Computed values

r²SCAN gives TaPt6Pb (Amm2, orthorhombic) a density of states within about 0.4 eV of the Fermi level of 0.493 states/eV per atom.